First-principles data

Crystal	Case	Method	Remark	Result
the reaction CH3N(CH3)CH2C(CH3)O* → CH3N(CH3)CH2C(CH2)O* + H* on Cu(111)	-	rev-vdW-DF2	not checked against measurements	energy change of the surface reaction, each species adsorbed on its own 0.19 eV
CH$_2$C(C)CH* + O* -> CHC(C)CH* + OH* on Mo (111)	-	RPBE//rev-vdW-DF2	not checked against measurements	energy change of the surface reaction, each species adsorbed on its own 0.25 eV
non-crystalline SiO$_2$ with 4.1 surface OH groups per square nanometer	reaction [C8H11O2Si]* + Ru(tmm)(CO)3 → [C8H11O2Si]Ru(tmm)(CO)2* + CO (Ru(tmm)(CO)3 = tricarbonyl(trimethylenemethane)ruthenium) at a full inhibitor layer of trimethoxy(phenyl)silane (bound by SiPh(OMe)3 + H* → SiC8H11O2* + CH4O; 2.1 per nm²), 1.45 nm² cell	r²SCAN+rVV10	not checked against measurements; one patch of a glass that a learned potential made; the slab has a lower form	reaction energy before product desorption, relative to the separated reactants 0.93 eV; ΔE$_r$ for non-interacting reactants going to non-interacting products 1.02 eV
C$_2$H$_5$* decomposition to C$_2$H$_4$* + H* over Mo/N-terminated β-Mo$_2$N(001)	-	RPBE//rev-vdW-DF2	not checked against measurements	energy change of the surface reaction, each species adsorbed on its own 0.05 eV